First-principles data

Formula  System  Functional  Remark  Reaction barrier measured from the adsorbed reactant [eV]
elementary step cyclo[CH2CH2CH2CHCH2CH2CHCH]* → 1,5-COD* + H* over Ir(100)  cod: 1,5-cyclooctadiene  r²SCAN+rVV10//rev-vdW-DF2  the same calculation in rev-vdW-DF2 missed its lab check  0.42